Computed values

At the r2SCAN level, Zr2RhAl3 (R-3m) shows a ΔE_f of -0.79 eV per atom.

According to r²SCANh, Dy12Ge5S28 (P1) has an electronic contribution to the dielectric constant of 6.58.

According to r2SCAN, the (11-1) facet of Sr(IO3)2·H2O (P21/c) has a γ_surf of 0.27 J m-2.

At the r2SCAN level, TiNb2C3 (P-3m1) shows a shear modulus G of 211 GPa and a modulus of elasticity of 511 GPa.

At the Boltzmann equation in r²SCAN level, AgMg2InSe4 (Cm) shows a r2SCAN coherence fraction κ_C/(κ_P + κ_C) at 300 K of 8.13 %, a max/min LTC anisotropy at 300 K (DFT-r2SCAN + BTE) of 1.81, a lattice contribution to the thermal conductivity along the least conducting axis at 300 K, calculated by solving the BTE with the r²SCAN functional of 0.94 W/(m·K), a mean phonon Γ/ω (r2SCAN, 300 K) of 3.9 % and a κ_l,avg (300 K, phonon BTE, r2SCAN) of 1.27 W/(m·K).

At the r2SCAN level, the (231) facet of Nb5Cu4Si4 (I4/m) shows a γ_surf of 2.23 J m-2.

According to r2SCAN, the (11-20) facet of magnesium hafnate (R3c) has a γ_surf of 1.81 J m-2.

According to r²SCAN+rVV10, MgAs2 (C2/m) has an energy width of the hyperbolic regime of 2.59 eV, a C* of 1, a CIE 1976 lightness (L*) of 81.4, an a* of -1, a b* component in CIE L*a*b* color space of 0.0 and a smallest eigenvalue of the plasma frequency tensor of 1.68 eV.

According to r2SCAN, Pr3Ni2B2N3 (I4/mmm) has a cell volume per atom of 13.7 A^3/atom.

According to strained cells' levels (r²SCAN, without spin-orbit coupling), lead-tin yellow type I (Pb2SnO4) (P42/mbc) has a CBM deformation potential E_def of 3.3 eV.

At the perturbation theory (r²SCAN) level, InSe2 (C2/m) shows an ion-clamped dielectric constant passed to AMSET of 9.3.

At the r2SCAN level, Ca3Cu4Sn4 (Immm) shows a Fermi velocity (RMS average) of 5.00 10⁵ m/s, a plasma frequency along the a axis of 4.17 eV, an unscreened plasma frequency along b of 3.49 eV and a c-axis plasma energy ħω_p of 3.70 eV.

At the Ziman's formula (on r²SCAN's electron-phonon coupling, with PBEsol's spin-orbit correction) level, Hf3O (R-3c) shows a phonon-limited TCR at 300 K (r2SCAN, including any SOC correction) of 0.366 % per K.

According to PBEsol, C14 TiZn2 (P63/mmc) has an average transport spin polarization P (phonon scattering only) of 0.00 %, a largest phonon-limited transport spin polarisation along any direction of 23 %, a magnitude of the average transport spin polarization (electron–phonon scattering only) of 0.00 % and a minimum eigenvalue of the electron-phonon resistivity tensor ρ_e-ph at 300 K of 43.51 μΩ·cm.

According to r2SCAN, Pd5Te6 (C2/m) has a compression modulus of 60 GPa.

At the G0W0 with the Bethe-Salpeter equation (from r²SCAN) level, Lu2Mo4O15 (P21/c) shows a lowest G₀W₀-BSE excitation energy at Q = 0 of 4.22 eV.

According to r²SCAN+rVV10, TbScTe (P4/nmm) has a ratio of the second-largest to the largest principal plasma energy of 1, a solar absorptance of a flat surface of 50 %, a visible light transmission (VLT) at 10 nm film thickness of 32 %, a −Re(ε)/Im(ε) at a wavelength of 633 nm of 0.00, an optical reflectivity at a wavelength of 633 nm of 50 % and an absolute reflectance anisotropy between polarizations at 633 nm of 12 points.

At the r²SCAN+rVV10, from the optical spectrum level, Ta5W3 (P4/mmm) (wavelength: 1800, thickness: 10) shows an intraband plasma frequency of 6.98 eV.

According to AMSET without the carriers' screening of phonons (r²SCAN's bands fitted to HSE06's, with spin-orbit coupling), MgCdSe2 (Pna21) (temperature: 600, bands: hse06, carriers: electrons, doping: 19) has a S (AMSET, n_e = 10¹⁹ cm⁻³, T = 600 K) of -183 μV/K, a peak n-type thermoelectric power factor S²σ at 600 K from AMSET of 3.2 μW/(cm K²), a peak n-type thermoelectric power factor S²σ at 600 K along the most favorable axis, from AMSET of 3.4 μW/(cm K²), a ratio of the maximum n-type power factor along the best axis to the worst-axis power factor at the same carrier concentration (AMSET, 600 K) of 1.1 and a zT_max (n-type, 600 K, assumed κ_lat) of 0.16.

At the r²SCAN+rVV10 level, Gd4Te7 (P-4m2) shows a ΔE_f of -1.49 eV per atom.

At the r2SCAN level, Y3Si5ON9 (Pbcm) shows a ΔE_f of -1.76 eV per atom.

At the r²SCANh level, LuAuO2 (R-3m) shows a theoretical smallest valence-to-conduction band separation at the same k-point of 3.52 eV, a theoretical E_g^SOC of 3.23 eV, a D_calc of 10.75 g cm⁻³ and an energy above the convex hull of competing phases of 47 meV/atom.

At the HSE06 level, ZrSiO4 (I41/amd) shows a ΔE_f of -3.29 eV per atom. As measured, it has a formation enthalpy of -2033.4 kJ/mol (zircon, 298 K).

According to r²SCAN+rVV10, the (110) surface of Zn2SeS (P-4m2) has a γ_surf of 0.80 J m-2.